DFT results

Formula & Space group & Method & Modulus of rigidity [GPa] & Elastic modulus [GPa] \\
\hline
ZrReB$_4$ & Cmmm, orthorhombic & DFT-r2SCAN & 196 & 477 \\
Ba$_3$Ir$_2$O$_9$ & R$\bar{3}$m, rhombohedral & DFT-r2SCAN & 55 & 140 \\
LiSi$_3$N$_4$ & Pbcn, orthorhombic & DFT-r2SCAN & 119 & 287 \\
Cs2PtI6 & Fm-3m & r2SCAN+rVV10 & 8 & 20 \\
La$_2$ThSi$_3$O$_{11}$ & Pn$\bar{3}$, cubic & DFT-r2SCAN & 89 & 229 \\
Co$_2$Pd$_{14}$S$_7$ & Fmm2, orthorhombic & DFT-PBEsol & 49 & 133 \\
Tl$_3$LuCd$_4$Zn$_6$Mn$_2$Sc$_2$S$_{18}$ & P$\bar{3}$m1, trigonal & DFT-r2SCAN & 26 & 67 \\
LiFePO4 & Pnma & r2SCAN+U & 51 & 131 \\